Formula  System  Theory  Closest Ni-Cl distance [Å]  Closest Ni-C distance [Å]
gaseous NiCl2(C2H4)⁺  doublet, rearranged, cation of: dichloro(ethylene)nickel  ωB97X-D3(BJ)  2.020  1.955